Calculated properties

Calculations on an unsupported (101) nanosheet comprising 8 cationic layers of orthorhombic Pca21-Hf0.5Zr0.5O2 (polar axis c, Hf and Zr in alternate planes, with 1 NH3 taken up on each face per 37 Å² cell) with one-shot HSE06 on r2SCAN+rVV10 orbitals and geometries (remark: this method missed its lab check; it may have no barrier to the lower form; sensitive to the arrangement of H; only metastable; the k-mesh can miss a band edge) yield an IP (bulk VBM, P⁺ surface) of 6.29 eV and an IP (bulk VBM, P⁻ surface) of 8.18 eV.